Simulation summary

1. wurtzite AlN (space group P63mc), O on N's site next to S on N's site, charge 0, C1 symmetry, local vibrational mode: the only one, in a phonon gap: DFT (r2SCAN) (remark: its lab check passed, but had no case like this) harmonic frequency 607 cm^-1, harmonic wavenumber after ¹⁶O → ¹⁸O isotopic substitution of the defect's oxygen 596 cm^-1